r2SCAN run on SnNb6Sb (space group Pm-3), (221) surface finished: surface energy γ = 2.11 J/m^2
PBEsol run on CdCuSc (space group P-62m), (20-21) surface finished: surface energy γ = 1.36 J/m^2
r2SCAN run on ferroelectric lithium tantalate (space group R3c), (02-21) surface finished: surface energy γ = 1.39 J/m^2
r2SCAN run on PrPd6Si4 (space group P-6m2), (0001) surface finished: surface energy γ = 1.43 J/m^2
PBEsol run on Cu2Pd5Pr (space group I4/mmm), (114) surface finished: surface energy γ = 1.48 J/m^2
r2SCAN run on Al2Pd5Pr (space group I4/mmm), (114) surface finished: surface energy γ = 1.44 J/m^2
r2SCAN+rVV10 run on palladium(II) oxychloride (space group I4_1/amd), (001) surface (remark: may be polar) finished: surface energy γ = 0.90 J/m^2
r2SCAN run on TaNiAs2 (space group Pnma), (101) surface, another cut, no spin finished: surface energy γ = 0.86 J/m^2
r2SCAN+rVV10 run on rock-salt manganese(II) telluride (space group Fm-3m), (111) surface finished: surface energy γ = 0.50 J/m^2
r2SCAN+rVV10 run on rock-salt cesium chloride (space group Fm-3m), (311) surface finished: surface energy γ = 0.28 J/m^2
r2SCAN+rVV10 run on rock-salt mercury polonide, (100) surface finished: surface energy γ = 0.37 J/m^2